Calculated properties

crystal & system & theory & remark & result \\
\hline
a-In–Ga–Zn–O with cation ratio In:Ga:Zn = 1:3:2 & O atom (bonded to 1 Ga and 3 Zn; 3.47 Å from the defect) at interstitial H (charge +1; as a hydroxyl; nearest metals Ga at 2.4 Å, Zn at 2.5 Å, Zn at 2.8 Å, Zn at 2.9 Å and Zn at 2.9 Å) & r2SCAN meta-GGA & such values missed their lab check; a learned potential made the glass & nuclear quadrupole coupling constant C_Q of ¹⁷O -2.60 MHz; quadrupole asymmetry parameter η 0.84 \\
non-crystalline In-Ga oxide of metal composition In:Ga = 3:1 & O atom (bonded to 2 In and 1 Ga; 3.39 Å from the defect) at interstitial H (charge +1; as a hydroxyl; nearest metals In at 2.5 Å, In at 2.7 Å, In at 2.7 Å, In at 2.9 Å and In at 3.0 Å) & LAK on r2SCAN geometries & such values missed their lab check; a learned potential made the glass; includes a lasting rearrangement of the glass & nuclear quadrupole coupling constant C_Q of ¹⁷O 5.08 MHz \\
amorphous In-Ga oxide (In:Ga = 2:1) & O atom (bonded to 3 In and 1 Ga at 1.82 to 2.57 Å), defect-free, quenched sample 1 & r2SCAN meta-GGA & such values missed their lab check; a learned potential made the glass & nuclear quadrupole coupling constant C_Q of ¹⁷O 4.42 MHz; quadrupole asymmetry parameter η 0.48 \\
amorphous In-Ga-Zn oxide (In:Ga:Zn = 10:1:1) & O atom (bonded to 4 In; 3.51 Å from the defect) at interstitial H (charge +1; as a hydroxyl; nearest metals Zn at 2.2 Å, In at 2.5 Å, In at 2.6 Å, In at 2.7 Å and In at 2.9 Å) & LAK on r2SCAN geometries & such values missed their lab check; a learned potential made the glass & nuclear quadrupole coupling constant C_Q of ¹⁷O 0.82 MHz \\
a-In–Ga–Zn–O with cation ratio In:Ga:Zn = 2:2:1 & O atom (bonded to 3 In and 1 Ga; 3.91 Å from the defect) at interstitial H (charge +1; as a hydroxyl; nearest metals In at 2.3 Å, Ga at 2.6 Å, In at 2.6 Å, In at 2.7 Å and Ga at 2.9 Å) & r2SCAN meta-GGA & such values missed their lab check; a learned potential made the glass & nuclear quadrupole coupling constant C_Q of ¹⁷O -1.43 MHz; quadrupole asymmetry parameter η 0.84 \\
a-In–Ga–Zn–O with cation ratio In:Ga:Zn = 1:3:6 & O atom (bonded to 1 Ga and 3 Zn at 1.90 to 2.22 Å), undefected host, quenched structure no. 4 & HSE06 on r2SCAN geometries & such values missed their lab check; a learned potential made the glass & nuclear quadrupole coupling constant C_Q of ¹⁷O -2.80 MHz \\
amorphous InGaZnO$_4$ & O atom (bonded to 1 In, 1 Ga and 2 Zn; 3.83 Å from the defect) at interstitial H (charge -1; as H on metal; nearest metals Ga at 1.8 Å, In at 2.0 Å, Zn at 2.3 Å, Ga at 2.9 Å and In at 3.2 Å) & r2SCAN meta-GGA & such values missed their lab check; a learned potential made the glass; usually not the lowest form at this charge; includes a lasting rearrangement of the glass & nuclear quadrupole coupling constant C_Q of ¹⁷O 1.16 MHz; quadrupole asymmetry parameter η 0.82 \\
a-In–Ga–Zn–O with cation ratio In:Ga:Zn = 3:1:2 & O atom (neighbours Ga at 1.90 Å (which has 4 O), Zn at 1.96 Å (3 O), Zn at 2.08 Å (4 O), In at 2.26 Å (5 O); 2.98 Å from the defect) at an O vacancy (charge +2; the missing O was bonded to 1 In and 2 Zn; nearest metals Zn at 2.2 Å, In at 2.6 Å, Zn at 2.9 Å, Zn at 3.2 Å and In at 3.2 Å) & LAK on r2SCAN geometries & such values missed their lab check; a learned potential made the glass & nuclear quadrupole coupling constant C_Q of ¹⁷O 2.41 MHz; quadrupole asymmetry parameter η 0.59 \\
amorphous Ga-Zn oxide (Ga:Zn = 1:5) & O atom (bonded to 3 Zn; 3.82 Å from the defect) at an O vacancy holding two H (charge 0; as two H on metals; the missing O was bonded to 2 Ga and 1 Zn; nearest metals Ga at 1.7 Å, Zn at 1.9 Å, Ga at 2.9 Å, Zn at 3.4 Å and Zn at 3.6 Å) & r2SCAN meta-GGA & such values missed their lab check; a learned potential made the glass; includes a lasting rearrangement of the glass & nuclear quadrupole coupling constant C_Q of ¹⁷O 5.11 MHz; quadrupole asymmetry parameter η 0.33 \\
amorphous In-Ga-Zn oxide (In:Ga:Zn = 2:1:1) & O atom (bonded to 1 In and 2 Zn; 3.98 Å from the defect) at interstitial H (charge +1; as a hydroxyl; nearest metals In at 2.6 Å, Ga at 2.6 Å, In at 2.7 Å, Ga at 2.8 Å and In at 2.8 Å) & LAK on r2SCAN geometries & such values missed their lab check; a learned potential made the glass & nuclear quadrupole coupling constant C_Q of ¹⁷O 3.83 MHz \\
non-crystalline In-Ga oxide of metal composition In:Ga = 1:1 & O atom (bonded to 1 In and 2 Ga; 3.48 Å from the defect) at interstitial H (charge +1; as a hydroxyl; nearest metals In at 2.6 Å, In at 2.7 Å, Ga at 2.8 Å, In at 2.8 Å and Ga at 2.9 Å) & r2SCAN meta-GGA & such values missed their lab check; a learned potential made the glass & nuclear quadrupole coupling constant C_Q of ¹⁷O 6.16 MHz; quadrupole asymmetry parameter η 0.37 \\
amorphous Ga-Zn oxide (Ga:Zn = 5:1) & O atom (bonded to 3 Ga and 1 Zn; 3.19 Å from the defect) at interstitial H (charge +1; as a hydroxyl; nearest metals Ga at 2.4 Å, Zn at 2.4 Å, Ga at 2.6 Å, Ga at 3.1 Å and Ga at 3.2 Å) & HSE06 on r2SCAN geometries & such values missed their lab check; a learned potential made the glass & nuclear quadrupole coupling constant C_Q of ¹⁷O 3.79 MHz \\
non-crystalline In-Zn oxide of metal composition In:Zn = 2:1 & O atom (bonded to 4 In; 3.00 Å from the defect) at interstitial H (charge -1; as H on metal; nearest metals Zn at 1.7 Å, In at 1.8 Å, Zn at 3.0 Å, In at 3.2 Å and In at 3.3 Å) & r2SCAN meta-GGA & such values missed their lab check; a learned potential made the glass; usually not the lowest form at this charge & nuclear quadrupole coupling constant C_Q of ¹⁷O -2.74 MHz; quadrupole asymmetry parameter η 0.54 \\
a-In–Ga–Zn–O with cation ratio In:Ga:Zn = 1:2:1 & O atom (bonded to 3 Ga; 3.89 Å from the defect) at interstitial H (charge +1; as a hydroxyl; nearest metals Zn at 2.4 Å, Zn at 2.5 Å, Zn at 2.7 Å, Ga at 3.1 Å and Ga at 3.1 Å) & HSE06 on r2SCAN geometries & such values missed their lab check; a learned potential made the glass & nuclear quadrupole coupling constant C_Q of ¹⁷O 6.11 MHz \\
amorphous In$_2$O$_3$ & O atom (bonded to 4 In; 3.00 Å from the defect) at an O vacancy (charge 0; the missing O was bonded to 3 In; nearest metals In at 1.5 Å, In at 1.8 Å, In at 3.0 Å, In at 3.6 Å and In at 3.7 Å) & HSE06 on r2SCAN geometries & such values missed their lab check; a learned potential made the glass & nuclear quadrupole coupling constant C_Q of ¹⁷O -2.80 MHz \\
a-In–Ga–Zn–O with cation ratio In:Ga:Zn = 4:2:3 & O atom (bonded to 1 In, 1 Ga and 1 Zn at 1.82 to 2.03 Å), undefected host, quenched structure no. 4 & HSE06 on r2SCAN geometries & such values missed their lab check; a learned potential made the glass & nuclear quadrupole coupling constant C_Q of ¹⁷O 4.63 MHz \\
a-In–Ga–Zn–O with cation ratio In:Ga:Zn = 1:1:2 & O atom (bonded to 2 Ga and 1 Zn at 1.82 to 2.03 Å), undefected host, quenched structure no. 5 & r2SCAN meta-GGA & such values missed their lab check; a learned potential made the glass & nuclear quadrupole coupling constant C_Q of ¹⁷O 5.32 MHz; quadrupole asymmetry parameter η 0.24 \\
a-In–Ga–Zn–O with cation ratio In:Ga:Zn = 3:1:1 & O atom (bonded to 4 In at 2.14 to 2.20 Å), undefected host, quenched structure no. 2 & HSE06 on r2SCAN geometries & such values missed their lab check; a learned potential made the glass; the sign means little, as η is near 1 & nuclear quadrupole coupling constant C_Q of ¹⁷O -1.84 MHz \\
amorphous In-Ga-Zn oxide (In:Ga:Zn = 1:4:1) & O atom (bonded to 1 In and 2 Ga; 2.73 Å from the defect) at an O vacancy holding two H (charge 0; as two H on metals; the missing O was bonded to 1 In and 2 Ga; nearest metals Ga at 2.1 Å, Ga at 2.4 Å, In at 2.5 Å, Ga at 2.9 Å and Ga at 3.3 Å) & HSE06 on r2SCAN geometries & such values missed their lab check; a learned potential made the glass & nuclear quadrupole coupling constant C_Q of ¹⁷O 4.88 MHz \\
non-crystalline Ga-Zn oxide of metal composition Ga:Zn = 1:2 & O atom (bonded to 4 Zn; 3.39 Å from the defect) at an O vacancy (charge 0; the missing O was bonded to 1 Ga and 2 Zn; nearest metals Ga at 1.5 Å, Zn at 1.6 Å, Zn at 2.0 Å, Ga at 3.1 Å and Zn at 3.6 Å) & HSE06 on r2SCAN geometries & such values missed their lab check; a learned potential made the glass & nuclear quadrupole coupling constant C_Q of ¹⁷O 2.45 MHz \\
a-In–Ga–Zn–O with cation ratio In:Ga:Zn = 3:2:1 & O atom (bonded to 3 In and 1 Ga; 3.64 Å from the defect) at an O vacancy (charge 0; the missing O was bonded to 2 In and 2 Ga; nearest metals In at 1.9 Å, Ga at 2.2 Å, In at 2.3 Å, Ga at 2.4 Å and In at 2.9 Å) & HSE06 on r2SCAN geometries & such values missed their lab check; a learned potential made the glass; the sign means little, as η is near 1 & nuclear quadrupole coupling constant C_Q of ¹⁷O 3.28 MHz \\
amorphous In-Zn oxide (In:Zn = 1:1) & O atom (bonded to 2 In and 2 Zn at 2.01 to 2.31 Å), defect-free, quenched sample 2 & r2SCAN meta-GGA & such values missed their lab check; a learned potential made the glass & nuclear quadrupole coupling constant C_Q of ¹⁷O 3.00 MHz; quadrupole asymmetry parameter η 0.89 \\
a-In–Ga–Zn–O with cation ratio In:Ga:Zn = 1:1:4 & O atom (bonded to 4 Zn at 1.94 to 1.97 Å), undefected host, quenched structure no. 3 & HSE06 on r2SCAN geometries & such values missed their lab check; a learned potential made the glass & nuclear quadrupole coupling constant C_Q of ¹⁷O -2.37 MHz \\
non-crystalline In-Ga oxide of metal composition In:Ga = 1:2 & O atom (bonded to 1 In and 3 Ga; 2.81 Å from the defect) at interstitial H (charge -1; as H on metal; nearest metals Ga at 1.5 Å, Ga at 2.2 Å, Ga at 2.8 Å, Ga at 3.1 Å and Ga at 3.7 Å) & r2SCAN meta-GGA & such values missed their lab check; a learned potential made the glass; usually not the lowest form at this charge; includes a lasting rearrangement of the glass & nuclear quadrupole coupling constant C_Q of ¹⁷O -1.75 MHz; quadrupole asymmetry parameter η 0.54 \\